DFT results

Compound  System  Method  Remark  Quadrupole interaction constant C_Q of the ⁷¹Ga nucleus [MHz]  Electric field gradient asymmetry parameter
InGaZnO₄ (amorphous)  Ga atom (bonded to 4 O; 3.33 Å from the defect) at interstitial H (charge -1; as H on metal; nearest metals Zn at 1.7 Å, Zn at 1.8 Å, In at 2.2 Å, Zn at 2.5 Å and In at 3.2 Å)  r2SCAN  such values missed their lab check; a learned potential made the glass; usually not the lowest form at this charge  17.7  0.57